{"compound": "clean (100)-oriented TiN surface", "system": "reaction [C5H7O2]* + Mo(C6H6)2 → [C5H7O2]Mo(C6H6)* + C6H6 at a full inhibitor layer of acetylacetone (enol) (bound by Hacac → C5H7O2* + ½ H2; 3.4 per nm²), less one molecule per cell,, surface cell area 1.78 nm², p = 10 Pa", "method": "transition-state theory on rev-vdW-DF2//r2SCAN+rVV10", "remark": "not checked against measurements; a structure isn't fully relaxed; its electronic state is in doubt; the top may be a constrained point on the way into the layer; with estimated vibrations", "lg(r_net / s⁻¹) per site, competing pathways excluded, T = 150 °C": -11.4, "lg(r_net / s⁻¹) per site, competing pathways excluded, T = 250 °C": -9.2, "lg(r_net / s⁻¹) per site, competing pathways excluded, T = 350 °C": -7.6}